When oxygen vacancy near the a-HfO2/a-InGa3Zn2O8 interface (5.8 Å into the amorphous HfO2 from interface 1, total charge +2, reaction: H in the O vacancy + H on a nearby anion → the vacancy + H2) is calculated with r²SCAN (remark: one path at one site in one model; only H's modes are counted; not checked against measurements), the ZPE correction to the forward barrier (H) is -0.126 eV, the ZPE correction to the forward barrier (D) is -0.089 eV, the ΔE_ZPE,rev (H) is -0.073 eV, the change in reverse barrier height due to zero-point energy, D case is -0.052 eV, the reaction ZPE change, products minus reactants, with ¹H is -0.052 eV and the ZPE(final state) − ZPE(initial state), D isotope is -0.037 eV.

When O vacancy with added N near the amorphous HfO2/amorphous InGaZn4O7 interface (within non-crystalline InGaZn4O7, 0.9 Å from interface no. 2) is calculated with r²SCAN (remark: one site in one model; a metastable level in HSE06; the glass itself may hold the carrier; includes a wider rearrangement of the stack; the same calculation in HSE06 missed its lab check), the (+3/+2) charge transition level above the VBM of amorphous InGaZn4O7 is 1.06 eV and the (+1/0) charge transition level above the VBM of amorphous InGaZn4O7 is 1.21 eV.

When gaseous Ir(SiH3)(CO)2 (name: dicarbonyl(silyl)iridium) is calculated with binary-encounter-Bethe (BEB) theory on Hartree-Fock orbitals with an ωB97M-V threshold (remark: not checked against measurements; Hartree-Fock's electronic state may differ from DFT's), the total cross section for ionization by electron impact at 10 eV is 0.277 Å², the total cross section for ionization by electron impact at 12 eV is 1.03 Å², the total cross section for ionization by electron impact at 15 eV is 2.82 Å², the total cross section for ionization by electron impact at 20 eV is 5.81 Å², the total cross section for ionization by electron impact at 30 eV is 10.6 Å² and the total cross section for ionization by electron impact at 50 eV is 14.5 Å².

When the aqueous cleavage of the Si-O bond of Si(OCH3)2(CH2OC(O)(CH2CH2CH3))-OCH3 by acid hydrolysis with H3O⁺ (3 further explicit waters, etchant at 1 mol/L, associative path) is calculated with r2SCAN-D4/SMD//B3LYP-D4 (remark: this method missed its lab check; probably too high, as the hydronium must stay beside the bond), the maximum Gibbs energy rise from the reactants or any minimum to a later transition state at 25 °C is 64.9 kJ mol⁻¹ and the decadic logarithm of the Eyring–Polanyi rate per bond in s⁻¹ at 25 °C with etchant at 1 mol dm⁻³ is 1.4.

We ran r2SCAN+rVV10 on the reaction In(CH3)3(g) → In(CH3)2* + CH3* (dissociative adsorption; In(CH3)2 goes to the As atom and CH3 to the Ga atom) at two bonded surface atoms (bare Ga and bare As) on bare A face of GaAs(111) reconstructed with 2×2 periodicity (A = 1.66 nm² per surface cell) and found that its zero-point energy correction to the adsorption energy before reaction is 0.02 eV and its ZPE(product) − ZPE(separated reactants) is 0.07 eV.

We ran r2SCAN+rVV10//rev-vdW-DF2 on the reaction MoCp(CO)2* → MoCp(CO)* + CO* on Mo(321) (remark: this method puts whole depositions too far uphill) and found that its energy of reaction with all species adsorbed separately is -0.35 eV.

When the sublimation 1/2 Al2(mmp)2Cl4(s) → AlC5Cl2H11O2(g) (molecular crystal, sp. gr. P21/c, Z(primitive) = 2, assumed isotypic with the Ga analogue) is calculated with PBE0-D4//rev-vdW-DF2 (remark: the same calculation in rev-vdW-DF2 missed its lab check on differences between like compounds), the static sublimation energy without vibrational contributions is 173.1 kJ mol⁻¹ and the ΔH_sub(298 K) estimated as ΔE_static − 2RT is 168.1 kJ mol⁻¹.

We ran r2SCAN on r2SCAN+rVV10 geometries on the reaction Zr-O + NH3 → Zr-NH2 + H-O of one molecule with one Zr-O bond in amorphous ZrO2 (at one 2.05 Å bond picked as typical, with the attacked Zr bonded to 7 O, and the leaving O to 3 Zr at angles of 98° and 140° to the bond) (remark: barely checked against measurements; a learned potential made the glass; other bonds change too; probably about 0.2 eV too low, to judge by coupled cluster on molecules; the search is unsure in glasses with a metal; includes the molecule's move from another atom, where it may react more easily; the attacked bond doesn't fully break) and found that its activation energy relative to the molecule's lowest-energy state next to the bond is 1.21 eV.

We ran RPBE + transition-state theory with r2SCAN vibrations on the Ti adatom on Si-terminated C49 TiSi2(010) (ideal cut, lowest-energy termination) (remark: the same calculation in r2SCAN missed its lab check on pure metals' adatoms; its lowest form is Si vacancy plus Ti on Si's site plus 2 × Si adatom; a lower path may exist; this ideal face wouldn't be stable in equilibrium) and found that its log10 of the in-plane defect diffusivity perpendicular to [100] in cm²/s at 300 °C is -9.0, its log10 of the mass-transfer surface diffusivity δs·Ds in cm^3/s across [100] at 100 °C, stoichiometric composition is -31.7, its log10 of the mass-transfer surface diffusivity δs·Ds in cm^3/s across [100] at 300 °C, stoichiometric composition is -24.5 and its log10 of the mass-transfer surface diffusivity δs·Ds in cm^3/s across [100] at 400 °C, stoichiometric composition is -22.5.

We ran rev-vdW-DF2 on isolated Co atom on defective free-standing ML 1H-NbS2 (one V_S, upper S sublayer) (adatom arriving from the upper side, at its relaxed position, 47-atom periodic layer) and found that its work function on the adatom side of the sheet is 5.98 eV.

When the reaction Ru(CH3NC(CH2)NCH3)(Me-amd)(CO)2* → Ru(Me-amd)(CO)2* + CH3NC(CH2)NCH3* on Ru(10-11) (Me-amd: N,N'-dimethylacetamidinate) is calculated with harmonic transition-state theory on RPBE//rev-vdW-DF2, the log10 of the forward rate constant in s⁻¹ at 200 °C is 8.9, the log10 of the forward rate constant in s⁻¹ at 300 °C is 9.7, the log10 of the forward rate constant in s⁻¹ at 400 °C is 10.3 and the log10 of the reverse reaction rate per site in s⁻¹ at unit coverages and 300 °C is -3.2.

We ran B3LYP-D4/C-PCM on the intermediate in the aqueous cleavage of the Ga-N bond of [Ga(OH)3-NH2]⁻ (a cluster model of GaN in an alkali) by HF with H3O⁺ (3 further explicit waters, etchant at 1 mol/L, its parts already together, a path on which the metal first binds the new group; at this point: with the bond whole and a new group other than water on the metal) and found that its Ga–N distance to the leaving group is 1.978 angstrom, its Ga-F bond length (entering group) is 1.826 angstrom and its angle between the newly formed bond and the leaving-group bond is 105 degrees.

When (2,4-dimethylpentadienyl)(ethylcyclopentadienyl)ruthenium adsorbed on a full inhibitor layer of (dimethylamino)trimethylsilane (bound by SiMe3(NMe2) + H* → SiC3H9* + C2H7N; 2.8 per nm²), less one molecule per cell, on a-SiO2 with a surface OH coverage of 4.1 per nm² (A = 1.45 nm² per cell) is calculated with rev-vdW-DF2//r2SCAN+rVV10 (remark: not checked against measurements; one patch of a glass that a learned potential made; the slab has a lower form), the energy of molecular adsorption, with negative values meaning bound is -0.71 eV.

When the F-F pair (F(i)–F(i)) in 4H-SiC (charge-state-specific ground-state geometry) is calculated with HSE (remark: the pair may not be bound; not checked against measurements), the lowest principal elastic dipole moment at charge -2 and EF = Ev (positive sign: defect expands the lattice) is 22.0 eV, the middle eigenvalue of the elastic dipole tensor, charge state -2, EF at the valence band maximum (positive for lattice expansion) is 22.1 eV and the highest principal component of the elastic dipole tensor, P_max (charge state -2, Fermi level at the valence band maximum, positive for expansion of the host) is 33.0 eV.

We ran vdW-DF2 on the WCl5/NiAl(110) adsorption system with a bare substrate (molecularly adsorbed at 1.08 per nm²) and found that its shortest bond from adsorbate W to surface Ni is 2.52 angstrom.

When polar orthorhombic (Pca21) ZrO2 with La on 6.25% of the cation sites and compensating vacancies on 1.56% of the O sites ((001) film at -2% biaxial strain, one quasi-random Zr30La2O63 cell, single domain, axis 1 the long one and 3 along the polarization as counted from fluorite) is calculated with GGA-PBEsol (remark: not checked against measurements; functionals disagree widely), the d33,f (clamped film, out-of-plane) is -2.97 pm/V.